Compound & Symmetry & Case & Theory & Energy relative to the R3m order with 14% unlike pairs [meV/atom] \\
\hline
rhombohedral Zn7S4Se3 & R3m, No. 160 & R3m ordered phase, 43% dissimilar pairs & SevenNet-0+D3(BJ) (machine-learned potential) & 0.633 \\